{"formula": "GaAlNP", "sg": "No. 156", "case": "neutral native P interstitial, 32-atom supercell at +0.8% equibiaxial strain parallel to (0001), pure elements as reservoirs", "xc": "vdW-DF", "remark": "doubtful: it includes the strain energy of another functional's geometry", "formation energy [eV]": 3.4}
{"formula": "Ba2AlTaO6", "sg": "Fm-3m", "case": "neutral Ta vacancy, 40-atom cell, from the pure elements", "xc": "MACE-MPA-0+D3(BJ) (machine-learned potential)", "formation energy [eV]": 16.4}
{"formula": "ordered Sn0.25Si0.25Ge0.5", "sg": "No. 25", "case": "neutral Si vacancy defect, 32-site supercell, all Δμ = 0 relative to the elemental phases", "xc": "WC", "remark": "doubtful: it includes the strain energy of another functional's geometry", "formation energy [eV]": 1.6}
{"formula": "Zn6SSe4Te", "sg": "No. 156", "case": "neutral Se vacancy defect (site 3 of 4), 36-site supercell, all Δμ = 0 relative to the elemental phases", "xc": "SevenNet-l3i5+D3(BJ) (machine-learned potential)", "formation energy [eV]": 3.8}
{"formula": "TbYGa4 intermetallic", "sg": "No. 191", "case": "neutral Y-on-Tb antisite, 24-site supercell, all Δμ = 0 relative to the elemental phases", "xc": "DFT (PBEsol)", "formation energy [eV]": -0.1}
{"formula": "HfTa2NbC3 (hafnium tantalum niobium carbide)", "sg": "No. 160", "case": "neutral Ta vacancy defect (6-fold site), 28-site supercell, all Δμ = 0 relative to the elemental phases", "xc": "DFT (PBE)", "formation energy [eV]": 5.4}
{"formula": "Ga5AlN4P2", "sg": "P3m1", "case": "neutral Ga vacancy (site 2 of 5), 36-atom cell, from the pure elements", "xc": "MACE-MPA-0 (machine-learned potential)", "formation energy [eV]": 3.2}
{"formula": "HfNbTi2O8 (hafnium niobium titanium oxide)", "sg": "No. 1", "case": "neutral native Ti interstitial, 36-site supercell, all Δμ = 0 relative to the elemental phases", "xc": "DFT (PBEsol)", "formation energy [eV]": 0.4}